DFT results

Pt2S2ClF3 (P1) by HSE06 => calculated lowest direct bandgap 3.181 eV
IrPdTi$_{2}$La (I4mm) by PBEsol => frequency of the lowest Γ-point optical mode (negative values denote imaginary frequencies) 95.23 cm^-1
Zn$_{2}$MgRbKSe$_{4}$ (Cm) by PBEsol => calculated lowest direct bandgap 1.933 eV
Ir$_{3}$Mg (Imm2) by HSEsol => bulk modulus B$_{0}$ 298 GPa
RuIrW$_{2}$ (I4/mmm) by MS-B86bl => E$_{form}$ -0.15 eV per atom
intermetallic Ti<sub>6</sub>MoWCo<sub>4</sub> (I4/mmm, No. 139) by revTPSS => electronic DOS in a window of about ±0.4 eV centered on the Fermi energy 0.936 states/eV per atom
GaHf$_{2}$C (R$\bar{3}$m) by SCAN+rVV10 => electronic DOS in a window of about ±0.2 eV centered on the Fermi energy 0.258 states/eV per atom, mean Fermi velocity ⟨v$_{F}$⟩ 6.922 10⁵ m/s
15R-ZnS (R3m), +3% biaxial strain in the (0001) plane by PET-MAD-S 1.6 (machine-learned potential) (remark: doubtful: a label or description may not fit the structure that was computed) => directionally averaged lattice thermal conductivity κ$_{L}$ at 300 K 22.31 W/(m K), lattice thermal conductivity κ$_{⊥}$ (normal to c) at 300 K 23.87 W/(m K), κ$_{L}$,c(300 K) 19.20 W/(m K), κ$_{l}$,avg (300 K, no isotope scattering) 23.52 W/(m K); vs expt.: ZnS (cubic, F-43m): thermal conductivity 27 W/(m K) (single crystal, undoped); unstrained ZnS (cubic, F-43m): thermal conductivity 0.27 W/(cm K), or 27 W/(m K) (300 K); unstrained ZnS (wurtzite, P63mc): thermal conductivity 27 W/(m K) (in the basal plane)
HfAgCu4 (F-43m) by r²SCAN => frequency of the lowest Γ-point optical mode (negative values denote imaginary frequencies) 117.5 cm^-1
TiSSe (P3m1) by r2SCAN+D3(BJ) => frequency of the lowest Γ-point optical mode (negative values denote imaginary frequencies) 26.71 cm^-1
AgTi (Pmma) by r²SCAN => electronic DOS in a window of about ±0.2 eV centered on the Fermi energy 0.742 states/eV per atom, mean Fermi velocity ⟨v$_{F}$⟩ 3.901 10⁵ m/s, spin polarisation in the vicinity of the Fermi level -2.82 %, highest spin magnetic moment among all atomic sites 1.149 μ_B
SrFe2S4 (I4/m) by evGW0@r2SCAN => calculated bandgap energy 3.39 eV
Sc3S4 (I4/mmm), -1.6% biaxial strain in the (100) plane by PBEsol => electron-phonon coupling strength λ 0.242, electron mean free path λ (300 K) 10.95 nm
ZnCa$_{2}$O$_{3}$ (Immm) by MACE-MPA-0 (machine-learned potential) (remark: without LO-TO splitting) => highest-frequency Γ mode without LO–TO splitting 448 cm^-1
MgHfPd2 (Fm-3m), +3% biaxial strain in the (111) plane by LDA (remark: without LO-TO splitting) => highest-frequency Γ mode without LO–TO splitting 303 cm^-1
Sr$_{5}$BaSSe$_{3}$Te$_{2}$ (Cm), -1.6% uniaxial strain along [100] by SevenNet-0 (machine-learned potential) => frequency of the lowest Γ-point optical mode (negative values denote imaginary frequencies) 39.92 cm^-1
GaNi$_{3}$Ba$_{2}$ (Pmm2) by BEEF-vdW => electronic DOS in a window of about ±0.2 eV centered on the Fermi energy 0.885 states/eV per atom
CdAu$_{2}$SiTe$_{4}$ (I$\bar{4}$) by TPSSh => volume per atom 31.0 Å3/atom
Ca3YLu2Ni6 (Cmmm) by PET-OMat-S (machine-learned potential) => E$_{form}$ -0.25 eV per atom
GePb$_{2}$Si$_{2}$C$_{4}$Sn (P1) by PBEsol (remark: doubtful) => average high-frequency dielectric constant 15.74, orientationally averaged refractive index in the long-wavelength limit 3.967
Ga$_{3}$PAsSb (Imm2) by PBEsol (remark: without LO-TO splitting) => highest-frequency Γ mode without LO–TO splitting 332 cm^-1
Hg$_{3}$Cd$_{3}$S$_{2}$Se$_{4}$ (P3m1) by PET-OMat-S (machine-learned potential) => volume per atom 29.1 Å3/atom
Ag3PO4 (I-42m) by M08-SO => calculated bandgap energy 4.56 eV
BaZnOS (P63mc) by r²SCAN => D$_{calc}$ 4.849 g/cm3, average nearest-neighbor distance 2.186 Å, a 4.057 Å, lattice parameter c 12.05 Å, average Zn-site bond length (first coordination sphere) 1.885 Å